SiClF₂_ads → SiClF_ads + F_ads on silicon-terminated tetragonal WSi₂(112) / harmonic transition-state theory on RPBE//rev-vdW-DF2 (remark: the surface itself rearranges) / log10 of the forward rate constant in s⁻¹ at 200 °C 5.6 / log10 of the forward rate constant in s⁻¹ at 300 °C 6.8 / log10 of the forward rate constant in s⁻¹ at 400 °C 7.6 / log10 of the reverse rate constant in s⁻¹ at 300 °C, per site at unit coverages 7.0
Rh(100) with one Rh atom 1.8 Å below the surface replaced by Mg / r2SCAN+rVV10 on rescaled rev-vdW-DF2 geometries (remark: the same calculation in rev-vdW-DF2 missed its lab check on pure metals) / substitution energy of Mg for Rh relative to bulk Mg and bulk Rh -0.83 eV / segregation energy relative to the equivalent site 3.7 Å below the surface (negative if this site is favored) -0.21 eV
O-vacancy defect near the interface of an amorphous HfO₂ film on amorphous Al₂O₃, z = 1.0 Å into a-Al₂O₃ (z = 0 at interface 2), bonding neighbors: 2 Al, 1 Hf, EF = 0 at the a-HfO₂ VBM, O₂ molecules as chemical potential reference / hybrid DFT (HSE06) (remark: one site in one model; not converged with the cell's size; a lower structure may be missing; not checked against measurements) / E_form(q = +2) -1.29 eV
bulk SiGe (F-43m) in which 0.926% of the germanium sites are occupied by antimony (impurity density 2.2×10²⁰ cm⁻³), ordered alloy supercell, periodic charge-neutral doping, pristine r2SCAN lattice constants, SOC not included / DFT (r2SCAN) (remark: not checked against measurements) / VBM shift upon doping, with host-core alignment -0.013 eV / spectral weight retained by the valence band edge 100 % / Sb character of the VBM 0.6 % / CBM shift upon doping, with host-core alignment -0.022 eV / spectral weight retained by the conduction band edge 99 % / Sb-projected weight of the conduction-band edge 1.6 %
gaseous ethylbenzene (PhEt), C atom (bonded to H and 2 C; the 2nd highest in binding energy of 3 such), free molecule / RPBE ΔSCF on r2SCAN+rVV10 geometries / C 1s XPS binding energy on the vacuum scale with single-line experimental calibration 289.93 eV / ΔEB(C 1s) relative to C bound to 4 H in CH₄(g) -0.91 eV
amorphous HfO2 with 6.7 F per nm², reaction F* + BuSH → SBu* + HF (BuSH = butanethiol), 1.19 nm² cell / optB88-vdW//r2SCAN+rVV10 (remark: r2SCAN+rVV10 missed its lab check on barriers; one patch of a glass that a learned potential made; the slab has a lower form) / ΔE‡ relative to the separated reactants 0.15 eV
H loss from Ta(NH)I₂* to give TaNI₂* and H* on the N-terminated (101̄1) facet of epsilon-TaN / r2SCAN+rVV10//rev-vdW-DF2 (remark: this method puts whole depositions too far uphill) / reaction energy at infinite separation of the adsorbed species -0.68 eV
interfacial P in the Ir(111)/N-TiN(111) coincidence interface (N-terminated TiN), most stable interstitial site, one solute atom per 1.02 nm², matched at 16:13 surface cells, rotated by 13.9°, TiN strained by 0.8% and 0.8% / DFT (r2SCAN) (remark: not checked against measurements; an idealized interface, with no sites tried inside the TiN) / E_seg relative to a substitutional site in bulk Ir (negative if bound) -2.58 eV
the gas-phase silylation AlH(CH3)2 + Si2Cl6 → AlH(SiCl3)(CH3) + SiCl3CH3 / transition-state theory with Eckart tunneling on ωB97M-V//ωB97X-D3(BJ) (remark: not checked against measurements) / log10 of the ratio of reaction rate to collision rate at 100 °C in the high-pressure limit -19.6 / log10 of the ratio of reaction rate to collision rate at 200 °C in the high-pressure limit -16.8 / log10 of the ratio of reaction rate to collision rate at 300 °C in the high-pressure limit -15.0 / log10 of the ratio of reaction rate to collision rate at 400 °C in the high-pressure limit -13.6
the reaction CH3CCH2* → CH3CCH* + H* on Si-terminated C54-TiSi2(111) / optB88-vdW//rev-vdW-DF2 (remark: not checked against measurements) / reaction energy at infinite separation of the adsorbed species -0.09 eV
amorphous In-Ga-Zn-O (In:Ga:Zn = 5:1:3), In atom (bonded to 6 O; 3.46 Å from the defect) at an O vacancy (charge 0; the missing O was bonded to 3 In and 1 Ga; nearest metals In at 2.0 Å, In at 2.1 Å, In at 2.3 Å, Ga at 2.6 Å and In at 3.5 Å) / LAK on r2SCAN geometries (remark: such values missed their lab check, which had only other elements; a learned potential made the glass; it may ionize in a larger cell) / QCC C_Q for In-115 -150 MHz
InGaZnO₄ (amorphous, quench rate = 270 K/ps), Ga atom (neighbours O at 1.80, 1.82 and 1.91 Å; H at 1.63 Å; nearest metal Zn at 3.13 Å; 1.63 Å from the defect) at an O vacancy holding two H (charge 0; as two H on metals; the missing O was bonded to 2 Ga and 1 Zn; nearest metals Zn at 1.8 Å, Ga at 2.0 Å, Ga at 2.2 Å, In at 3.6 Å and Zn at 3.7 Å) / HSE06 ΔSCF on r2SCAN geometries (remark: not checked against measurements; a learned potential made the glass; includes a lasting rearrangement of the glass) / Ga 2p XPS binding energy shift vs. the mean over Ga atoms in the defect-free film 0.09 eV